Simulation summary

Crystal, Space group, Functional, Result, lab value
Nb3Mo5, P4/mmm, r²SCAN, ρ 9.58 g/cm³; energy relative to competing phases -2 meV per atom; E_coh 6.06 eV per atom; density of states at the Fermi level 0.45 per eV per atom, -
AgHg12Cd11O24, C2/m, r²SCANh, ρ 9.19 g/cm³; energy relative to competing phases 12 meV per atom, -
Mo₈Cr intermetallic, I4/mmm, r²SCAN, ρ 9.90 g/cm³; energy relative to competing phases 63 meV per atom; E_coh 5.33 eV per atom; density of states at the Fermi level 0.45 per eV per atom, -
La₂I₃Cl₃, P6̄, r²SCAN+rVV10, ρ 5.00 g/cm³; energy relative to competing phases 22 meV per atom; E_coh 4.40 eV per atom, -
yttrium nickel aluminum oxide (Y₈NiAl₇O₂₄), P1̄, r²SCAN0, ρ 5.54 g/cm³; energy relative to competing phases 16 meV per atom, -
manganese tungsten oxide (MnWO₄), P2/c, r²SCAN+U, ρ 7.22 g/cm³; energy relative to competing phases -96 meV per atom, "density 7.2 g/cm³ (huebnerite, mineral, from specific gravity)"
Ba₁₆SbO₁₅, Fmmm, r²SCAN0, ρ 5.91 g/cm³; energy relative to competing phases 141 meV per atom, -
Fe5Al8, I-43m, r²SCAN, ρ 4.81 g/cm³; energy relative to competing phases 46 meV per atom; E_coh 4.21 eV per atom; density of states at the Fermi level 0.39 per eV per atom, -